Calculated properties

- AgH3NBr [P21/m], (010) surface, 8.9 Å film: rev-vdW-DF2 (remark: doubtful: it includes the strain energy of another functional's geometry) E_surf 0.2 J/m^2
- Na4HgP2 [R-3m], (11-20) surface, 12.4 Å film: PBEsol E_surf 0.4 J/m^2
- monoclinic In1 Pd3 Sn1(100) surface [C2/m], 4.9 Å film: HSE06 (remark: doubtful: it includes the strain energy of another functional's geometry) E_surf 0.9 J/m^2
- CsMoO3 [P21/m], (110) surface, 8.0 Å film: PET-OMat-S (machine-learned potential) E_surf 0.3 J/m^2